Simulation summary

## gaseous Te(OH)(OiPr), name: hydroxo(isopropoxo)tellurium
ωB97M-V//ωB97X-D3(BJ) results
contribution of tellurium 5p atomic orbitals to the molecular orbital holding the excess electron in the relaxed anion: 90 %
contribution of oxygen 2p atomic orbitals to the molecular orbital holding the excess electron in the relaxed anion: 8 %
RMS radius of the excess-electron orbital in the relaxed anion: 1.7 angstrom

## clean bixbyite In2O3(111) surface, N atom (in C2H6N; bonded to 2 C, and to 2 In of the surface) of the adsorbed product of the step SiMe3(NMe2) → SiMe3* + NMe2*, surface coverage 0.56 nm⁻²
PBEsol ΔSCF on r²SCAN+rVV10 geometries results
remark: not checked against measurements; the product may have lower forms
N 1s core-level shift (CLS) from the N site with 2 C and one Si as nearest neighbors in an isolated DMATMS molecule: -0.77 eV

## amorphous InGaZnO4, O atom (bonded to 2 In, 1 Ga and 1 Zn; to 1 In, 1 Ga and 1 Zn without the defect; 2.93 Å from the defect) at an O vacancy (charge 0; the missing O was bonded to 1 Ga and 2 Zn; nearest metals Ga at 1.5 Å, Zn at 1.5 Å, Zn at 2.2 Å, Ga at 3.2 Å and Ga at 3.6 Å)
LAK on r²SCAN geometries results
remark: such values missed their lab check; a learned potential made the glass
C_Q(¹⁷O): 2.09 MHz

## an extra Al atom in amorphous SiO2 of ordinary density, built by bond switching, charge +1, mean over cells
HSE06 on r²SCAN geometries results
remark: not checked against measurements; the glass is a bond-switching model; a lower path may be missing
energy barrier to migrate 10 Å from the most stable site: 2.04 eV

## OH-terminated a-MoO3 (4.1 OH/nm²) as a model for molybdenum native oxide, tricarbonyl(trimethylenemethane)ruthenium adsorbed, at a gas pressure of 10 Pa, in a 1.46 nm² simulation cell
transition-state theory on HSE06-D3(BJ)//r²SCAN+rVV10 results
remark: not checked against measurements; one patch of a glass that a learned potential made
base-10 logarithm of the equilibrium fractional coverage of the intact adsorbate at 250 °C, without reactions: -7.3

## Sb adatom on free-standing 1H-MoSe2 monolayer with a MoSe_6 vacancy, one Mo removed with all six nearest Se, adsorption geometry, 74-atom sheet under periodic boundary conditions
HSE06+rVV10 on r²SCAN+rVV10 geometries results
HOMO level, with the atom-side vacuum level as zero: -5.60 eV
LUMO energy relative to the vacuum level on the atom's side: -5.05 eV

## gaseous Te(OH)(OMe), name: hydroxo(methoxo)tellurium
B2GP-PLYP-D3(BJ)//ωB97X-D3(BJ) results
remark: not checked against measurements
vertical ionisation energy (VIE): 8.34 eV
IP_ad: 8.05 eV
EA_adiab: 1.09 eV
anion VDE: 2.59 eV

## β-Si3N4(0001) with 6.0 NH2 and 6.0 NH per nm², reaction N-AlMe(OiPr)* + NH3 → N-Al(NH2)(OiPr)* + CH4 (co-reactant's ligand exchange; following N-H* + AlMe2(OiPr) → N-AlMe(OiPr)* + CH4; the grafted Al is bonded to one N and two NH2 of the surface), 1.50 nm² cell
r²SCAN+rVV10 results
d_Al-N (new bond, final state): 1.85 angstrom
d_H-N (new bond, final state): 1.02 angstrom